otherwise H-covered Si(110), band of the Si-H stretch of SiH bonded to Ge and two Si (one mode per cell) at the reacting site after the step AsH3(g) → AsH2* + H* (at two bonded surface atoms (bare Ge and bare Ge)), 1.3 nm² cell; DFT (PBEsol) (remark: not checked against measurements; the product may have lower forms); per-cell infrared absorption intensity for light polarized normal to the surface 5.6 km/mol
β-Si₃N₄(0001) (NH₂: 6.0 nm⁻², NH: 6.0 nm⁻²), band of the wag of NH2 bonded to Si (one mode per cell) at the reacting site before the step N-H* + N-Hf(NH2)3* → (N)2Hf(NH2)2* + NH3 (earlier: HfCl4 binds at N-H and loses Cl as HCl, then NH3 replaces the grafted group's Cl with NH2, releasing HCl (three times)), lateral cell size 1.5 nm²; DFT (PBEsol) (remark: not checked against measurements; less sure, as it couples to atoms that were held); per-cell infrared absorption intensity for light polarized normal to the surface 2.7 km/mol
AlN(101̄0) passivated with one NH₂ group on every outermost Al and one H atom on every outermost N, band of the antisymmetric N-H stretch of hydrogen-bonded NH2 bonded to Al (2 modes per cell) at the reacting site after the step N-H* + N-Hf(NH2)3* → (N)2Hf(NH2)2* + NH3 (earlier: HfCl4 binds at N-H and loses Cl as HCl, then NH3 replaces the grafted group's Cl with NH2, releasing HCl (three times)), lateral cell size 0.9 nm²; DFT (PBEsol) (remark: not checked against measurements; the product may have lower forms; rough, from few k-points); integrated IR absorption intensity per cell, summed over both in-plane polarisations 94 km/mol
Ir(111)-(2×2)-O (fcc hollow, 1/4 ML), band of the scissor of CH2 bonded to C and Ir (one mode per cell) at the reacting site after the step Ru(EtCp)2 → C14H17Ru* + H* (Ru(EtCp)2 dissociates at a C-H bond of an ethyl's CH3), lateral cell size 1.0 nm²; r2SCAN+rVV10 (remark: not checked against measurements; the product may have lower forms); per-cell infrared absorption intensity for light polarized normal to the surface 0.1 km/mol
α-cristobalite SiO2(101) with 4.9 single silanols per nm², band of the bend of OH bonded to Hf and Si (the higher in wavenumber of 2 such; one mode per cell) at the reacting site before the step Hf-O-H* + SiMe3(NMe2) → Hf-O-SiMe3* + HNMe2 (earlier: HfCl4 binds at O-H and loses Cl as HCl, then H2O replaces the grafted group's Cl with OH, releasing HCl (three times)), 1.6 nm² cell; DFT (PBEsol) (remark: not checked against measurements; rough, from few k-points); integrated IR absorption intensity per cell, summed over both in-plane polarisations 340 km/mol
hydroxylated monoclinic HfO₂(001) (bridging OH density 7.6 nm⁻²), band of the antisymmetric Hf-O stretch of OH bonded to two Hf (mixed with the bend of OH bonded to two Hf; symmetric Hf-O stretch of OH bonded to two Hf; 3 modes per cell) at the reacting site before the step O-H* + MoO2Cl2 → O-MoO2Cl* + HCl, lateral cell size 1.1 nm²; DFT (PBEsol) (remark: not checked against measurements; less sure, as it couples to atoms that were held; rough, from few k-points); integrated IR absorption intensity per cell, summed over both in-plane polarisations 450 km/mol
adsorbate-free Ru(0001), band of the C-H stretch of CH bonded to two C and Ru (the higher in wavenumber of 2 such; 5 modes per cell) at the reacting site after the step RuCp2 → Ru(C5H5)* + C5H5*, lateral cell size 1.0 nm²; r2SCAN+rVV10 (remark: not checked against measurements; the product may have lower forms); per-cell infrared absorption intensity for light polarized normal to the surface 2.0 km/mol
adsorbate-free Rh(111), band of the C-H stretch of CH2 bonded to C and two Rh (the lower in wavenumber of 2 such; one mode per cell) at the reacting site before the step Et* + H* → C2H6 (earlier: C2H6 dissociates at a bond to H), lateral cell size 1.0 nm²; DFT (PBEsol) (remark: not checked against measurements); per-cell infrared absorption intensity for light polarized normal to the surface 2.9 km/mol
hydroxylated alpha-Al₂O₃ (0001) carrying 15.3 × 10¹⁴ bridging OH/cm², band of the Al-O stretch of OH bonded to two Al and Hf (the higher in wavenumber of 2 such; one mode per cell) at the reacting site before the step O-H* + (O)2HfCl2* → (O)3HfCl* + HCl (earlier: HfCl4 binds at O-H and loses Cl as HCl, then the grafted group loses Cl as HCl to another O-H), lateral cell size 1.4 nm²; DFT (PBEsol) (remark: not checked against measurements; less sure, as it couples to atoms that were held; rough, from few k-points); integrated IR absorption intensity per cell, summed over both in-plane polarisations 74 km/mol
a-InGaZnO₄ (6.9 OH/nm²), band of the rock of CH3 bonded to C (mixed with the C-C stretch of CH3 bonded to C; the lower in wavenumber of 2 such; one mode per cell) at the reacting site before the step O-SiH2(NEt2)* + H2O → O-SiH2(OH)* + HNEt2 (earlier: SiH2(NEt2)2 binds at O-H and loses NEt2 as HNEt2), lateral cell size 1.2 nm²; r2SCAN+rVV10 (remark: not checked against measurements; one small patch, and a learned potential made the glass); per-cell infrared absorption intensity for light polarized normal to the surface 0.3 km/mol
Si₀.₅Ge₀.₅(100) bearing OH at the Si end and H at the Ge end of each dimer, zigzagging along the dimer row, band of the rock of CH3 bonded to N (the 2nd highest in wavenumber of 3 such; 3 modes per cell) at the reacting site after the step O-H* + Hf(NMe2)4 → O-Hf(NMe2)3* + HNMe2, lateral cell size 1.2 nm²; r2SCAN+rVV10 (remark: not checked against measurements; one random arrangement of the alloy; the product may have lower forms); per-cell infrared absorption intensity for light polarized normal to the surface 3.5 km/mol
adsorbate-free Cu(110), band of the skeletal bend at N bonded to two C and two Cu (mixed with the symmetric Cu-N stretch of N bonded to two C and two Cu; rock of CH3 bonded to N; one mode per cell) at the reacting site after the step SiMe3(NMe2) → SiMe3* + NMe2*, lateral cell size 1.1 nm²; rev-vdW-DF2 (remark: not checked against measurements; the product may have lower forms); per-cell infrared absorption intensity for light polarized normal to the surface 0.4 km/mol
GaN(101̄0) passivated with one NH₂ group on every outermost Ga and one H atom on every outermost N, band of the scissor of NH2 bonded to Ga (2 modes per cell) at the reacting site before the step N-H* + SiMe3(NMe2) → N-SiMe3* + HNMe2, lateral cell size 1.0 nm²; r2SCAN+rVV10 (remark: not checked against measurements); per-cell infrared absorption intensity for light polarized normal to the surface 20 km/mol
bare W(110), band of the skeletal bend at CH bonded to two C and Ru (mixed with the bend of CH bonded to two C and Ru; skeletal bend at Ru bonded to five C and four W; the higher in wavenumber of 2 such; 2 modes per cell) at the reacting site after the step RuCp2 → Ru(C5H5)* + C5H5*, 1.1 nm² cell; rev-vdW-DF2 (remark: not checked against measurements; the product may have lower forms); per-cell infrared absorption intensity for light polarized normal to the surface 0.3 km/mol
adsorbate-free Mo(110), band of the up-and-down vibration of H bonded to three Mo (mixed with the in-plane vibration of H bonded to three Mo; one mode per cell) at the reacting site before the step Et* + H* → C2H6 (earlier: C2H6 dissociates at a bond to H), lateral cell size 1.1 nm²; rev-vdW-DF2 (remark: not checked against measurements); per-cell infrared absorption intensity for light polarized normal to the surface 0.2 km/mol